Computed values

Within r²SCAN, NiPtRuIrSi₄ [Ima2, #46] is found to have a mean separation ⟨d⟩ between ruthenium and its 6 closest neighbors of 2.478 angstrom.